Computed values

We ran PBEsol on a neutral Sc vacancy (site 1 of 2) in MgSc2HfO6 (space group R3) (40-atom cell) and found that its total spin moment per cell is 2.998 μB and its maximum site-projected spin moment is 0.476 μB. We ran WC on Rb4STe (space group R-3m) and found that its calculated VBM–CBM gap is 1.97 eV. We ran r2SCAN+rVV10 on WCo2Ni (space group I4/mmm) and found that its atomic volume is 11.3 Å3/atom. When the Sn_Ga defect (site 1 of 2) in GaIn3O6 (space group R-3, no. 148) (substituted fraction x = 1/4) is calculated with r2SCAN-L (remark: doubtful: it includes the strain energy of another functional's geometry), the ΔE_sub is 1.40 eV.